Calculated properties

* BiSb₃SeTe₅ (space group Imm2): r²SCAN mean distance from Bi to its 6 nearest neighbours 3.119 Å
* La₆As₃BiSb₂ (space group C2/m): PBEsol mean distance from Bi to its 6 nearest neighbours 3.171 Å, mean distance from Sb to its 6 nearest neighbours 3.146 Å
* Bi₂TaNbO₈ (space group P2): r²SCAN mean distance from Bi to its 6 nearest neighbours 2.379 Å
* Bi₂SbAu₃F₁₈ (space group Immm): PBEsol mean distance from Bi to its 6 nearest neighbours 2.246 Å